hydrogen-passivated silicon (111) surface outside the reaction site, reaction AsH3(g) → AsH2* + H* (dissociative adsorption) at two neighbouring top atoms (bare Si and bare Si), surface supercell of 1.15 nm²
functional: r2SCAN+rVV10
product-state bond length of the newly formed As–Si bond: 2.39 Å
product-state bond length of the newly formed H–Si bond: 1.50 Å